Calculated properties

crystal; space group; system; theory; result
ZnInGaO4; R3m; V on Ga's site; r²SCAN with HSE06 band edges; emission linewidth at room temperature for hole capture by the +1 charge state 0.60 eV
tetragonal LaOF; P4/nmm; -; r2SCAN; "La–O nearest-neighbor distance 2.39 Å; La–F nearest-neighbor distance 2.63 Å"
ScNbCo2Bi2; Pmn21; (001) surface, ending in half a plane of Co over Co and NbBi and, on the other side, ending in half a plane of Co over ScBi; r2SCAN; "surface energy averaged over both terminations 1.66 J/m^2; directionally averaged mean tensile surface stress f 0.5 N/m"
hexagonal Ag₅Ba; No. 191; (101̄0) facet, outermost layer half a plane of Ag, subsurface 2 Ag; r2SCAN; vacuum work function 4.20 eV
CuAl0.733Rh0.267O2; R-3m; random alloy; r2SCAN; "alloy formation energy relative to the end members 2.3 meV per atom; interaction parameter Ω 0.046 eV per shared site; density ρ 5.72 g/cm3; excess volume relative to Vegard's law -0.1 %"
anorpiment (As₂S₃); -; substitutional Sn impurity at the As site (SnAs), atomic position 2i: 0.06, 0.14, 0.33; r²SCAN+rVV10 with HSE06 band edges; "number of unpaired spins in charge state +1 0.00; number of unpaired spins in charge state 0 1; number of unpaired spins in charge state -1 0.00"
monoclinic SnSe₂O₆; No. 14; (011) facet, outermost layer O, subsurface Se and O; r2SCAN; γ_surf 0.62 J/m^2
monoclinic AuCuSe₄; No. 11; H interstitial (Hᵢ); HSE06; "(0/+) level relative to the valence band maximum 0.47 eV; (0/+) level's depth below the conduction band minimum 0.02 eV"
tetragonal CdHgTe₂; No. 115; substitutional Li impurity at the Hg site (LiHg), in the growth limit that most favours this defect; r²SCAN+rVV10 with HSE06 band edges; "E_form at the VBM (q = +1) 0.97 eV; E_form at the VBM (q = 0) 0.64 eV; E_form at the VBM (q = -1) 0.66 eV"
Cu2SiTe3; Cc; (010) surface, ending in half a plane of Cu2Te2 over CuSiTe2, from the bulk band edges; HSE06; CBM depth below vacuum 3.97 eV
cubic InAuTi; No. 216; (110) facet, outermost layer InAuTi, subsurface InAuTi, from the bulk band edges; HSE06; IP 4.74 eV
monoclinic ScYRb₂Te₄; No. 10; substitutional Zr impurity at the Y site (ZrY); r²SCAN+rVV10 with HSE06 band edges; "no-phonon line energy for hole trapping by the defect in charge state 0 1.19 eV; Franck-Condon shift dFC for capture of a hole by a center of charge 0 0.25 eV; mean energy of the phonons coupled to hole capture by a centre of charge 0 20 meV; HR factor S, lower limit (h⁺ capture, charge state 0) 12.9; classical barrier for nonradiative hole capture in charge state 0 0.87 eV; free-to-bound emission peak (radiative hole capture, initial q = 0) 0.94 eV"
marcasite-type RuSb2; Pnnm; (001) surface, ending in half a plane of RuSb2 over RuSb2, from the bulk band edges; r2SCAN; CBM depth below vacuum 4.31 eV
c-Si; -; Pt-O pair (Pt_Si–Oᵢ); HSE06; "(0/+) level relative to the valence band maximum 0.08 eV; (0/+) level's depth below the conduction band minimum 1.06 eV; (−/0) level relative to the valence band maximum 0.92 eV; (−/0) level's depth below the conduction band minimum 0.22 eV"
orthorhombic TcP₃; No. 62; (201) facet, outermost layer P, subsurface P, P and P; r2SCAN; direction-averaged surface stress (tensile positive) 1.4 N/m
La3Os2O10; C2/m; (111) surface, ending in half a plane of O over O, La, OsO, O and O, from the bulk band edges; HSE06; CBM depth below vacuum 4.64 eV